DFT results

Formula & Case & Method & Remark & Result \\
\hline
Fe-for-Ti substitution complexed with V_O at a tetragonal BaTiO$_{3}$ 180° DW (wall plane (100)) & with a and b clamped to SrTiO3, charge +1, defect at (0.5, 0.5, 0.5) and (0.5, 0.5, 0) of the non-polar parent's cell, one defect per 65 Å² of wall & r2SCAN+rVV10 & not checked against measurements; the defect partly reverses its neighbours; uncorrected for its images' field, which can attract the wall & domain-wall binding energy of the defect (positive = bound) 0.023 eV; absolute energy difference between the two domains 0.027 eV \\
polar orthorhombic Pca2₁ ZrO$_{2}$ with Y on an Zr site paired with a vacant O site at the 180° domain wall on (010) & tetragonal distortion in antiphase across a Pbca-like boundary, polar layers not offset, net charge +1, pair at nonpolar parent coordinates (0, 0, 0) and (-0.25, -0.25, -0.25), O site of coordination number 3, 54 Å² of boundary per pair & r2SCAN+rVV10 & not checked against measurements; uncorrected for its images' field, which can attract the wall & domain-wall binding energy of the defect (positive = bound) -0.012 eV; absolute energy difference between the two domains 0.714 eV \\
a vacancy of O at the 180° domain wall on (100) in polar orthorhombic (Pca21) HfO2 & with the tetragonal pattern kept and the polar layers in register, charge 0, defect at (0.25, 0.25, 0.25) of the non-polar parent's cell, 4-fold O site, one defect per 51 Å² of wall & LDA on r2SCAN+rVV10 geometries & not checked against measurements; the fixed cell favours places midway through a step & domain-wall binding energy of the defect (positive = bound) 0.040 eV \\
Al in place of Hf paired with a vacancy of O at the 180° domain wall on (010) in polar orthorhombic (Pca21) HfO2 & with the tetragonal pattern kept and the polar layers in register, charge +1, defect at (0, 0, 0) and (0.25, -0.25, -0.25) of the non-polar parent's cell, 3-fold O site, one defect per 53 Å² of wall & r2SCAN on r2SCAN+rVV10 geometries & not checked against measurements; uncorrected for its images' field, which can attract the wall & domain-wall binding energy of the defect (positive = bound) 0.260 eV; absolute energy difference between the two domains 0.141 eV \\